Simulation summary

r²SCAN run on am-InGaZnO4, Zn atom (bonded to 4 O; 3.51 Å from the defect) at an O vacancy holding two H (charge 0; as two H on metals; the missing O was bonded to 2 Ga and 1 Zn; nearest metals Ga at 1.9 Å, Zn at 2.1 Å, Ga at 2.5 Å, Ga at 3.1 Å and Zn at 3.4 Å) (remark: such values missed their lab check; a learned potential made the glass) finished: ⁶⁷Zn NMR quadrupolar coupling parameter C_Q = -18.7 MHz, electric-field-gradient (EFG) asymmetry η = 0.53
r²SCAN run on amorphous In-Ga-Zn oxide (In:Ga:Zn = 1:1:4), Zn atom (bonded to 5 O; 3.64 Å from the defect) at an O vacancy holding one H (charge -1; as H on metal; the missing O was bonded to 4 Zn; nearest metals Zn at 1.9 Å, Zn at 2.1 Å, Zn at 2.1 Å, Zn at 2.8 Å and Zn at 3.0 Å) (remark: such values missed their lab check; a learned potential made the glass; it may ionize in a larger cell; metals trap two of the electrons, and in HSE06 such forms are almost never as stable as charge +1) finished: ⁶⁷Zn NMR quadrupolar coupling parameter C_Q = -14.1 MHz, electric-field-gradient (EFG) asymmetry η = 0.49
LAK on r2SCAN geometries run on amorphous oxide of In and Zn in the atomic ratio 1:3, Zn atom (bonded to 4 O; 2.69 Å from the defect) (the higher in coupling of 2 such) at an O vacancy holding one H (charge +1; as H on metal; the missing O was bonded to 2 In and 1 Zn; nearest metals Zn at 1.8 Å, In at 2.1 Å, Zn at 2.7 Å, In at 2.7 Å and Zn at 2.9 Å) (remark: such values missed their lab check; a learned potential made the glass; includes a lasting rearrangement of the glass) finished: ⁶⁷Zn NMR quadrupolar coupling parameter C_Q = 16.0 MHz
HSE06 on r2SCAN geometries run on amorphous 4:2:3 indium-gallium-zinc oxide, Zn atom (bonded to 5 O; 3.91 Å from the defect) at an O vacancy holding one H (charge -1; as H on metal; the missing O was bonded to 3 In; nearest metals In at 1.7 Å, In at 2.1 Å, In at 2.3 Å, Ga at 3.0 Å and Zn at 3.1 Å) (remark: such values missed their lab check; a learned potential made the glass; it may ionize in a larger cell; metals trap two of the electrons, and in HSE06 such forms are almost never as stable as charge +1) finished: ⁶⁷Zn NMR quadrupolar coupling parameter C_Q = -16.3 MHz
HSE06 on r2SCAN geometries run on amorphous In-Ga-Zn oxide (In:Ga:Zn = 1:3:2), Zn atom (bonded to 4 O; 3.61 Å from the defect) at interstitial H (charge -1; as H on metal; nearest metals Ga at 1.5 Å, Zn at 2.5 Å, In at 2.5 Å, Ga at 3.0 Å and Zn at 3.4 Å) (remark: such values missed their lab check; a learned potential made the glass; usually not the lowest form at this charge; the sign means little, as η is near 1) finished: ⁶⁷Zn NMR quadrupolar coupling parameter C_Q = 18.3 MHz
HSE06 on r2SCAN geometries run on amorphous oxide of In and Zn in the atomic ratio 1:1, Zn atom (bonded to 4 O; 3.80 Å from the defect) at an O vacancy (charge +2; the missing O was bonded to 2 In and 2 Zn; nearest metals Zn at 2.1 Å, In at 2.3 Å, In at 2.5 Å, Zn at 3.0 Å and Zn at 3.1 Å) (remark: such values missed their lab check; a learned potential made the glass) finished: ⁶⁷Zn NMR quadrupolar coupling parameter C_Q = -8.7 MHz
HSE06 on r2SCAN geometries run on amorphous 1:1:2 indium-gallium-zinc oxide, Zn atom (neighbours O at 1.92, 2.00 and 2.06 Å; H at 1.65 Å; nearest metal Zn at 2.81 Å; 1.65 Å from the defect) at an O vacancy holding one H (charge +1; as H on metal; the missing O was bonded to 1 In and 2 Zn; nearest metals Zn at 1.8 Å, In at 2.0 Å, Zn at 2.8 Å, Zn at 2.9 Å and Zn at 3.0 Å) (remark: such values missed their lab check; a learned potential made the glass) finished: ⁶⁷Zn NMR quadrupolar coupling parameter C_Q = -22.2 MHz, electric-field-gradient (EFG) asymmetry η = 0.26
LAK on r2SCAN geometries run on amorphous In-Ga-Zn oxide (In:Ga:Zn = 3:1:1), Zn atom (bonded to 5 O at 1.92 to 2.21 Å), defect-free, quenched sample 4 (remark: such values missed their lab check; a learned potential made the glass) finished: ⁶⁷Zn NMR quadrupolar coupling parameter C_Q = -26.2 MHz
HSE06 on r2SCAN geometries run on amorphous oxide of In and Zn in the atomic ratio 2:1, Zn atom (bonded to 4 O at 1.87 to 2.06 Å), quenched structure 1, no defects (remark: such values missed their lab check; a learned potential made the glass) finished: ⁶⁷Zn NMR quadrupolar coupling parameter C_Q = -28.3 MHz
LAK on r2SCAN geometries run on amorphous 3:1:2 indium-gallium-zinc oxide, Zn atom (neighbours O at 1.90, 1.99 and 2.09 Å; H at 1.65 Å; nearest metal Zn at 2.77 Å; 1.65 Å from the defect) at an O vacancy holding one H (charge +1; as H on metal; the missing O was bonded to 1 In, 1 Ga and 2 Zn; nearest metals Zn at 2.0 Å, Zn at 2.0 Å, In at 2.5 Å, Ga at 2.9 Å and Ga at 3.2 Å) (remark: such values missed their lab check; a learned potential made the glass) finished: ⁶⁷Zn NMR quadrupolar coupling parameter C_Q = 20.1 MHz, electric-field-gradient (EFG) asymmetry η = 0.48
HSE06 on r2SCAN geometries run on amorphous 1:3:6 indium-gallium-zinc oxide, Zn atom (bonded to 4 O and 1 H; to 4 O without the defect; 2.08 Å from the defect) at interstitial H (charge -1; as H on metal; nearest metals Ga at 1.6 Å, Zn at 2.1 Å, In at 2.7 Å, Zn at 3.2 Å and Ga at 3.3 Å) (remark: such values missed their lab check; a learned potential made the glass; usually not the lowest form at this charge; includes a lasting rearrangement of the glass) finished: ⁶⁷Zn NMR quadrupolar coupling parameter C_Q = -24.0 MHz